DFT results

compound	space group	system	theory	remark	result
Ru₂Co₂NiSi₁₀ (ruthenium cobalt nickel silicide)	R3m	biaxial ε_∥ = +1%, (0001) plane	DFT (PBEsol)	-	density of states within about 0.4 eV of the Fermi level 0.360 states/eV per atom; energy relative to the unstrained cell 2.567 meV/atom; mean in-plane stress, positive in tension 2.988 GPa
CaMg14W	P-6m2	-	DFT (PBEsol)	-	density of states within about 0.4 eV of the Fermi level 0.617 states/eV per atom
TiZrGe (titanium zirconium germanide)	Cmcm	-	DFT (r2SCAN)	-	density of states within about 0.4 eV of the Fermi level 1.104 states/eV per atom; shear modulus (Hill average) 68.74 GPa; Young's modulus (Hill average) 175.2 GPa; highest zone-centre vibration of the computed cell 295.9 cm⁻¹; Poisson's ratio (Hill average) 0.274; longitudinal speed of sound in a polycrystal 5.892 km/s
GeHfSi₇Ti₇	Pm	biaxially strained by +4.5% in the (001) plane, cell otherwise fixed	DFT (r2SCAN)	-	density of states within about 0.4 eV of the Fermi level 0.438 states/eV per atom; energy relative to the unstrained cell 61.58 meV/atom; mean in-plane stress, positive in tension 13.05 GPa
V₂WMoTe₈ (vanadium tungsten molybdenum telluride)	P3m1	biaxial ε_∥ = -0.5%, (0001) plane	revTPSS	-	density of states within about 0.4 eV of the Fermi level 0.312 states/eV per atom; spin polarisation near the Fermi level -18.48 %; largest spin moment on one atom 0.917 μB
HfVN₂ (hafnium vanadium nitride)	P-6	-	DFT (r2SCAN)	-	density of states within about 0.4 eV of the Fermi level 0.402 states/eV per atom
Hf₃NbO₈ (hafnium niobium oxide)	Pmm2	-1.5% [001] uniaxial strain	optB88-vdW	doubtful	density of states within about 0.4 eV of the Fermi level 0.305 states/eV per atom
Zr2SeTe3	P3m1	-2.4% uniaxial strain along [1-100]	rVV10	-	density of states within about 0.4 eV of the Fermi level 0.445 states/eV per atom; energy relative to the unstrained cell 3.712 meV/atom; uniaxial stress, positive in tension -1.601 GPa
FeCoPdNi intermetallic	Pmm2	same cell size and shape as FePtPdNi	DFT (PBE)	-	density of states within about 0.4 eV of the Fermi level 0.934 states/eV per atom; spin polarisation near the Fermi level -63.61 %; largest spin moment on one atom 3.210 μB
CN₅V₅Zr	P3m1	-	AM05	-	density of states within about 0.4 eV of the Fermi level 0.461 states/eV per atom
TiTaNbCo9	P4mm	-	DFT (PBE)	-	density of states within about 0.4 eV of the Fermi level 1.101 states/eV per atom
MoFeNi₂ intermetallic	Pmmm	-	DFT (LDA)	-	density of states within about 0.4 eV of the Fermi level 1.051 states/eV per atom; largest spin moment on one atom 2.013 μB
Sn6C5Ge	Pmm2	-	DFT (PBE)	-	density of states within about 0.4 eV of the Fermi level 0.065 states/eV per atom
C₃HfN₃Ti₅	Cm	-	SCAN	-	density of states within about 0.4 eV of the Fermi level 0.295 states/eV per atom
Fe₂Sn intermetallic	Cmmm	-	DFT (r2SCAN)	-	density of states within about 0.4 eV of the Fermi level 0.782 states/eV per atom; largest spin moment on one atom 2.400 μB
TaNbMo₂S₈ (tantalum niobium molybdenum sulfide)	Pm	-1.2% [010] uniaxial strain	r²SCAN+rVV10	-	density of states within about 0.4 eV of the Fermi level 0.461 states/eV per atom
TaSiC2	P63mc	P3m1 order with 50% unlike pairs	DFT (PBE)	doubtful: the average over energy may be far from the value at the Fermi level itself, and can even change the other way	density of states within about 0.4 eV of the Fermi level 0.362 states/eV per atom
Fe₃Ir₄Ni₂Si₃ (iron iridium nickel silicide)	P-3m1	-	DFT (r2SCAN)	doubtful: the average over energy may be far from the value at the Fermi level itself, and can even change the other way	density of states within about 0.4 eV of the Fermi level 0.446 states/eV per atom
SrHfMo₂P₆ (strontium hafnium molybdenum phosphide)	Pma2	biaxially strained by +1.5% in the (001) plane, cell otherwise fixed	DFT (PBEsol)	-	density of states within about 0.4 eV of the Fermi level 0.430 states/eV per atom; energy relative to the unstrained cell 6.250 meV/atom; mean in-plane stress, positive in tension 3.813 GPa
hexagonal CuSe	-	-	r²SCAN+rVV10	-	density of states within about 0.4 eV of the Fermi level 0.328 states/eV per atom
AlB₇Sb₈	P-6m2	-	vdW-DF-cx	doubtful	density of states within about 0.4 eV of the Fermi level 0.101 states/eV per atom
MoSi2C3	P3m1	-	WC	-	density of states within about 0.4 eV of the Fermi level 0.343 states/eV per atom
Be₂Mn intermetallic	P6₃/mmc	biaxially strained by +1.6% in the (0001) plane, cell otherwise fixed	DFT (PBE)	-	density of states within about 0.4 eV of the Fermi level 0.697 states/eV per atom; energy relative to the unstrained cell 6.065 meV/atom; mean in-plane stress, positive in tension 7.224 GPa
Pt4Au3Ag2Sn3	P-3m1	at 9 GPa	optB88-vdW	-	density of states within about 0.4 eV of the Fermi level 0.379 states/eV per atom
WPt₆Al₆ intermetallic	Cm	biaxial ε_∥ = -1%, (001) plane	DFT (PBEsol)	-	density of states within about 0.4 eV of the Fermi level 0.409 states/eV per atom; energy relative to the unstrained cell 2.252 meV/atom; mean in-plane stress, positive in tension -2.064 GPa
CrPdOSe	Pm	-	WC	-	density of states within about 0.4 eV of the Fermi level 0.595 states/eV per atom; largest spin moment on one atom 2.413 μB
Li₆CoMnN₄ (lithium cobalt manganese nitride)	I222	biaxial ε_∥ = +0.75%, (001) plane	WC	doubtful	density of states within about 0.4 eV of the Fermi level 0.412 states/eV per atom; energy relative to the unstrained cell 1.002 meV/atom; mean in-plane stress, positive in tension 2.349 GPa
C₂GeSi₉	Cm	biaxial ε_∥ = +1.5%, (010) plane	DFT (r2SCAN)	-	density of states within about 0.4 eV of the Fermi level 0.097 states/eV per atom; energy relative to the unstrained cell 6.026 meV/atom; mean in-plane stress, positive in tension 3.806 GPa
ReMoO₅ (rhenium molybdenum oxide)	Cc	at 4 GPa	DFT (PBE)	doubtful: the average over energy may be far from the value at the Fermi level itself, and can even change the other way	density of states within about 0.4 eV of the Fermi level 0.370 states/eV per atom
hexagonal Mg₂Ni	-	biaxial ε_∥ = +1.2%, (10-10) plane	DFT (r2SCAN)	-	density of states within about 0.4 eV of the Fermi level 0.494 states/eV per atom
WRe3O12	Pmm2	-	DFT (LDA)	doubtful	density of states within about 0.4 eV of the Fermi level 0.358 states/eV per atom
TlSe	I4/mcm	-	TPSS	doubtful	density of states within about 0.4 eV of the Fermi level 0.239 states/eV per atom